{"formula": "entrance-channel complex of the gas-phase Hf(C2H5)Cl3 + Zn(C2H5)2 → Hf(C2H5)2Cl2 + Zn(C2H5)Cl exchange reaction", "case": "singlet state", "xc": "ωB97X-D3(BJ)", "relative entropy at 298 K and 1 bar (vs. separated reactants) [J/(mol K)]": -197.0, "bond length d_Cl–Zn of the additional bond between the two reacting species [Å]": 2.85, "Mayer bond order (MBO) of the additional Cl–Zn bond linking the reactants": 0.13, "Hirshfeld charge of the first reactant fragment [e]": -0.11}
{"formula": "amorphous indium zinc oxide with an atomic In:Zn ratio of 5:1", "case": "In atom (neighbours O at 2.01, 2.04, 2.18, 2.28 and 2.31 Å; nearest metal Zn at 3.06 Å; 2.42 Å from the defect) at an O vacancy (charge +2; the missing O was bonded to 3 In and 1 Zn; nearest metals Zn at 2.1 Å, In at 2.4 Å, In at 2.5 Å, In at 2.6 Å and In at 3.1 Å)", "xc": "r²SCAN", "remark": "such values missed their lab check, which had only other elements; a learned potential made the glass", "¹¹⁵In nuclear quadrupole coupling constant (C_Q) [MHz]": -442, "quadrupolar asymmetry parameter η_Q": 0.51}
{"formula": "periodic (111) heterostructure of alternating SrTiO3 and BaZrO3 perovskite layers", "case": "(1/1) cation-plane superlattice, fully relaxed to zero stress, SG P1, pseudocubic setting a ≤ b ≤ c, single-domain, 0 K, constant strain", "xc": "LDA", "remark": "the same calculation in r2SCAN+rVV10 missed its lab check; a very soft mode makes the permittivity uncertain normal to the layers; its symmetry isn't settled; omits the quantum motion that keeps real SrTiO3 non-polar", "minimum principal static relative permittivity": 63.0, "median eigenvalue of the static permittivity tensor ε_s": 143, "ε_static (largest eigenvalue)": 175}
{"formula": "hydroxylated α-Al2O3(0001) surface with 15.3 bridging OH groups per nm²", "case": "band of the O-H stretch of hydrogen-bonded OH bonded to two Al (the higher in wavenumber of 2 such; one mode per cell) at the reacting site after the step O-SiMe3* + AlMe3 → O-AlMe2* + SiMe4 (earlier: SiMe3(NMe2) binds at O-H and loses NMe2 as HNMe2), lateral cell size 1.4 nm²", "xc": "r2SCAN+rVV10", "remark": "such values missed their lab check in r2SCAN+rVV10; the product may have lower forms", "wave number (harmonic) [cm⁻¹]": 3835, "ν̃_harm with H replaced by ²H [cm⁻¹]": 2791}
{"formula": "SiC", "sg": "P63mc", "case": "cleavage on the (0001) plane, wurtzite structure, cut between atomic planes 1.90 Å apart, with Si outermost on one side and C on the other", "xc": "r²SCAN", "cohesive stress at a rigid separation of 1.05 Å [GPa]": 45.9, "cohesive stress at a rigid separation of 1.4 Å [GPa]": 24.8, "cohesive stress at a rigid separation of 1.9 Å [GPa]": 9.07, "cohesive stress at a rigid separation of 2.6 Å [GPa]": 2.77, "cohesive stress at a rigid separation of 3.6 Å [GPa]": 0.58}
{"formula": "CH3CHCH2N(CH3)CH3 adsorbed on Al/Cu-terminated θ-CuAl2(101)", "xc": "rev-vdW-DF2", "smallest bond length between C of the adsorbate and Al of the surface [Å]": 2.04, "smallest bond length between N of the adsorbate and Al of the surface [Å]": 2.22, "max. C-C bond length (adsorbate) [Å]": 1.54, "longest carbon-nitrogen bond length in the adsorbate [Å]": 1.50}
{"formula": "product complex of the gas-phase ligand exchange Ir(acac)(cod) + SiH3N(CH3)2 → Ir(N(CH3)2)(cod) + SiH3OC(CH3)(CHC(CH3)(O))", "case": "singlet; acac: acetylacetonate, cod: 1,5-cyclooctadiene", "xc": "ωB97X-D3(BJ)", "Si–O distance (bond formed in the reaction) [Å]": 1.83, "Mayer bond index of the Si-O bond that the reaction creates": 1.46}
{"formula": "V_N + 2F defect close to the Al2O3/GaN(0001) interface", "case": "Al2O3/GaN interface 2, nitrogen-polar (000-1) orientation of the GaN, 0.9 Å into the GaN", "xc": "HSE06", "remark": "one site in one model; includes a wider rearrangement of the stack; its depth differs with its charge; not checked against measurements", "binding energy (positive if bound) relative to 2 separate atoms of interstitial F 5.1 Å into the GaN (Fermi level at mid-gap of GaN) [eV]": 8.20, "binding energy (positive if bound) relative to 2 separate atoms of interstitial F 5.1 Å into the GaN (Fermi level at the CBM of GaN) [eV]": 4.99}
{"formula": "reaction H2* → 2 H* on Ni-terminated δ-Ni2Si(100) (axes b < a < c) precovered with 13.4 Si per nm²", "case": "simulation cell of 1.05 nm² in the surface plane", "xc": "RPBE//rev-vdW-DF2", "remark": "the surface itself rearranges", "reverse reaction barrier with respect to separately adsorbed products [eV]": 2.11}
{"formula": "amorphous In-Zn oxide (In:Zn = 1:1)", "case": "O atom (bonded to 3 In and 1 Zn at 2.00 to 2.25 Å), defect-free, quenched sample 5", "xc": "LAK on r2SCAN geometries", "remark": "such values missed their lab check; a learned potential made the glass", "¹⁷O quadrupole coupling C_Q (eQV_zz/h) [MHz]": -2.45}
{"formula": "Si", "case": "pair made of a substitutional Au impurity and a substitutional Se impurity (Au_Si–Se_Si), charge 0, spin 1/2, about Cs symmetry, nucleus: Si with 4 Si at 2.32 to 2.36 Å, 3.84 Å from the atom with the most spin, mean of 2 alike", "xc": "HSE06", "remark": "sensitive to the k-mesh", "Voronoi atomic spin population ρ [electrons]": 0.018, "local s-channel spin population (PAW-sphere projection) [electrons]": 0.002, "atomic p spin population ρ_p (PAW sphere) [electrons]": 0.007}
{"formula": "hexagonal La2O3", "sg": "P-3m1", "case": "pair made of a F atom occupying an O lattice site and the O vacancy (F_O–V_O), charge -3, spin 1, on the O site with 6 La at a mean 2.73 Å and the O site with 4 La at a mean 2.39 Å, about C1 symmetry, nucleus: La with 5 O at 2.35 to 3.01 Å and 1 F at 2.91 Å, with the most spin", "xc": "r2SCAN on HSE06 geometries", "remark": "the ground state is unsure", "Voronoi atomic spin population ρ [electrons]": 0.372}
{"formula": "bare (110)-oriented Mo", "case": "band of the symmetric Mo-C stretch of CH3 bonded to three Mo (one mode per cell) at the reacting site after the step AlMe3 → AlMe2* + Me*, lateral cell size 1.1 nm²", "xc": "r2SCAN+rVV10", "remark": "such values missed their lab check in r2SCAN+rVV10; the product may have lower forms", "wave number (harmonic) [cm⁻¹]": 407, "ν̃_harm with H replaced by ²H [cm⁻¹]": 393}
{"formula": "the aqueous equilibrium [Au(C3H4N2)(OH)] + C3H3N2⁻ ⇌ [Au(C3H3N2)2]⁻ + H2O", "case": "ligand, in any protonation state: pyrazole", "xc": "PBE0-D3(BJ)/SMD//B3LYP-D4 with no outer waters", "remark": "the same calculation in ωB97M-V/SMD missed its lab check; the method's mean absolute error on like measurements is 10.0 log units", "log stability constant (log₁₀ K) at 25 °C": 13.5}
{"formula": "rutile TiO2", "sg": "P42/mnm", "case": "Cr on Ti's site, charge 0, spin 1, about C2 symmetry, nucleus: O with 2 Ti at 1.90 to 1.91 Å and 1 Cr at 2.08 Å, 2.08 Å from the atom with the most spin", "xc": "HSE06", "¹⁷O HFC principal value A_ii (lowest in magnitude) [MHz]": 0.97, "principal component of A(¹⁷O) with the second-largest magnitude [MHz]": 1.86, "¹⁷O A-tensor eigenvalue of largest magnitude [MHz]": 3.17, "core correction A_1c to the ¹⁷O Fermi-contact hyperfine coupling [MHz]": -0.88}
{"formula": "cubic Rh", "sg": "Fm-3m", "case": "(110)[1-10] shear loading, all other σ_ij = 0", "xc": "r²SCAN", "remark": "run without spin, though a magnetic state lies lower at the highest stress", "lowest phonon frequency on a small supercell's q-grid at shear strain γ = 14% (zone-center acoustic modes omitted, negative for an unstable mode) [THz]": 1.58}
{"formula": "hexagonal GaN", "sg": "P63mc", "case": "primary Ga recoil, wurtzite phase, 42.8 eV PKA bonded to 4 N, 192 atoms, T = 0 K, launched ~3° off [0001] and 3° off the vector to a bonded neighbor, aimed to miss the N atom 1.9 Å ahead by 0.1 Å, one MD run", "xc": "PBEsol on r2SCAN geometries", "remark": "not checked against measurements", "max. PE over trajectory frames (perfect lattice taken as zero) [eV]": 30.86}
{"formula": "rhombohedral Bi2Se3", "case": "Hf atom occupying a Bi lattice site (Hf_Bi)", "xc": "DD-RSH-CAM", "r_min(Hf–Se), charge state q = +1 [Å]": 2.67, "Hf displacement from the ideal lattice site, charge state +1 [Å]": 0.20}
{"formula": "Ge(100)-p(2×2) (clean, buckled dimers)", "case": "surface Ge atom (bonded to 3 Ge, and to Ta of the adsorbate; 0.2 Å below the adsorbate-free surface's top heavy atom) beside the adsorbed product of the step Ta(NMe2)5 → Ta(NMe2)4* + NMe2*, at a coverage of 0.78/nm²", "xc": "PBEsol ΔSCF on r2SCAN+rVV10 geometries", "remark": "its lab check passed, but had no case like this; a 3p hole stands in for the 3d one; the product may have lower forms", "E_B(Ge 3d5/2) (adsorbate-free surface E_vac = 0, calibrated to one experimental line) [eV]": 33.64, "Ge 3d5/2 binding energy shift relative to the substrate peak [eV]": -0.19}
{"formula": "Al(CH3)F2 adsorbate on NiAl(100), Al-terminated", "xc": "rev-vdW-DF2", "change in zero-point energy upon adsorption [eV]": 0.01, "net charge of the adsorbed species by Bader analysis [e]": -1.04, "work function shift on adsorption at 1 adsorbate per 1.0 nm² [eV]": 0.07, "top harmonic vibrational frequency of the adsorbed species [cm⁻¹]": 3016}
{"formula": "SiH2Cl adsorbed on the Si-terminated NiSi2(111) surface pre-covered by 8.7 Cl nm⁻²", "case": "simulation cell of 1.15 nm² in the surface plane", "xc": "rev-vdW-DF2", "remark": "the surface itself rearranges; the layer rearranges into a higher form than its reference, and a lower one may exist", "net charge of the adsorbed species by Bader analysis [e]": 0.18, "Δφ on adsorption [eV]": -0.11, "top harmonic vibrational frequency of the adsorbed species [cm⁻¹]": 2239}
{"formula": "protonolysis channel of the gas-phase HfCl4 + CH3C(O)OH reaction leading to Hf(CH3C(O)O)Cl3 + HCl", "xc": "r2SCAN-D4//ωB97X-D3(BJ)", "remark": "the same calculation in ωB97M-V missed its lab check on activation energies; the saddle lies below the separated products", "enthalpy of activation at 298 K (singlet pathway, from separated reactants) [kJ mol⁻¹]": -20.6}
{"formula": "tetragonal Ru2Al3", "sg": "I4/mmm", "case": "vacancy-mediated Ca diffusion, Ru-site substitutional–vacancy pair, vacancy also on the Ru site", "xc": "optB86b-vdW on r2SCAN geometries", "remark": "the same calculation in r2SCAN missed its lab check", "Q at fixed vacancy concentration [eV]": 2.23}
{"formula": "aqueous conversion of [Cu(C6H15NO3)(H2O)]²⁺ (trigonal bipyramidal, doublet, ligand bound by 3 alcohol OH and 1 amine N, protonated at coordinated alcohol O ×3) to [Cu(C6H15NO3)(H2O)3]²⁺ (octahedral, doublet, ligand bound by 2 alcohol OH and 1 amine N, protonated at alcohol O and coordinated alcohol O ×2)", "case": "balanced by liquid water; ligand, in any protonation state: triethanolamine", "xc": "r2SCAN-D4/SMD//B3LYP-D4 with no outer waters", "remark": "not checked against measurements; a structure keeps a stray imaginary mode", "standard Gibbs free energy change at 25 °C [kJ mol⁻¹]": 16.7}
{"formula": "amorphous indium zinc oxide with an atomic In:Zn ratio of 1:3", "case": "Zn atom (bonded to 4 O; 3.67 Å from the defect) at interstitial H (charge -1; as a hydroxyl; nearest metals Zn at 2.3 Å, Zn at 2.4 Å, Zn at 2.5 Å, Zn at 2.5 Å and Zn at 2.5 Å)", "xc": "r²SCAN", "remark": "such values missed their lab check; a learned potential made the glass; it may ionize in a larger cell; metals trap two of the electrons, and in HSE06 such forms are almost never as stable as charge +1", "⁶⁷Zn quadrupole coupling C_Q (eQV_zz/h) [MHz]": 17.7, "quadrupolar asymmetry parameter η_Q": 0.42}
{"formula": "InGaZnO4 (R3m) with Y on 11.1% of the In sites (1.4×10²¹ cm⁻³)", "case": "crystal with Ga and Zn in separate layers, periodic array of neutral dopants, at the undoped r2SCAN lattice, no spin-orbit coupling", "xc": "HSE06 on r2SCAN geometries", "remark": "this method missed its lab check", "calculated energy gap change due to doping, between the band edges of host character [eV]": 0.149}
{"formula": "monoclinic Ga2O3 (β phase, C2/m) with a substitutional Y density of 6.3×10²⁰/cm³ (1.67% of the Ga lattice sites)", "case": "neutral dopants periodically arranged on sites with 6-fold oxygen coordination, undoped lattice constants from r2SCAN, SOC omitted", "xc": "r²SCAN", "remark": "the same calculation in HSE06 missed its lab check", "calculated energy gap change due to doping, between the band edges of host character [eV]": 0.069}
{"formula": "amorphous In-Zn oxide (In:Zn = 2:1)", "case": "In atom (bonded to 6 O; 3.80 Å from the defect) at interstitial H (charge -1; as H on metal; nearest metals Zn at 1.6 Å, Zn at 2.2 Å, Zn at 2.7 Å, In at 2.8 Å and Zn at 3.0 Å)", "xc": "r²SCAN", "remark": "not checked against measurements; a learned potential made the glass; usually not the lowest form at this charge; includes a lasting rearrangement of the glass; without the cell's charged background, about 0.2 eV higher per unit of positive charge; with the core hole its sign may differ", "initial-state chemical shift of the In 1s binding energy from its mean in the defect-free film [eV]": -0.06, "In 1s binding energy shift without final-state effects, relative to the same atom in the absence of the defect [eV]": 0.02}
{"formula": "(-111) face of bare monoclinic HfO2", "case": "ordered monolayer of the carboxylic acid C7HF5O2 (R-COOH → RCOO* + H*, R = pentafluorophenyl, H* on a surface anion), grafting density 3.44 molecules/nm², 3 per simulation cell", "xc": "BEEF-vdW on rev-vdW-DF2 geometries", "remark": "not checked against measurements", "reaction energy per molecule relative to the uncoated surface and gas-phase molecules (negative = favorable) [eV]": -2.42}
{"formula": "otherwise clean AlN(10-10) surface", "case": "reaction H* + H* → H2(g) (recombinative desorption) at two top atoms that face each other across a trough (Al-H and N-H), 1.23 nm² slab cell", "xc": "RPBE//r2SCAN+rVV10", "remark": "r2SCAN+rVV10 missed its lab check on barriers", "barrier height [eV]": 1.11, "activation energy of the reverse reaction starting from the adsorbed products [eV]": 0.05, "overall energy barrier including desorption (largest rise from any state to a later one) [eV]": 1.11}
{"formula": "zircon-type HfSiO4", "case": "pair made of a Ti atom occupying a Hf lattice site and an Y atom occupying a Hf lattice site (Ti_Hf–Y_Hf), charge -1, atom: Ti with 8 O at 1.98 to 2.37 Å, part of the defect", "xc": "PBEsol ΔSCF on r2SCAN geometries", "remark": "such values missed their lab check, which had only other elements", "Ti 2p core-level binding energy shift relative to substitutional Ti on the Hf site in charge state 0 [eV]": -0.31}
{"formula": "gaseous Mo(C6H8N)3 (C6H8N has SMILES Cc1ccc(C)[n-]1)", "case": "from the crystal with space group P21/c, Z = 8 per primitive cell", "xc": "r2SCAN on an unrelaxed geometry taken from a crystal", "E[S = 3/2] − E[S = 1/2] [kJ mol⁻¹]": 228}